Calculated properties

| Compound | System | Theory | Remark | Quadrupole coupling C_Q of ¹⁷O [MHz] | Field-gradient asymmetry η |
|---|---|---|---|---|---|
| amorphous InGaZnO4 with a low mass density of 4.75 g cm⁻³ | O atom (bonded to 2 In, 1 Ga and 1 Zn; 3.48 Å from the defect) at interstitial H (charge -1; as H on metal; nearest metals In at 1.9 Å, In at 1.9 Å, Ga at 3.2 Å, Ga at 3.2 Å and Zn at 3.3 Å) | r²SCAN | such values missed their lab check; a learned potential made the glass; usually not the lowest form at this charge; includes a lasting rearrangement of the glass | -2.22 | 0.46 |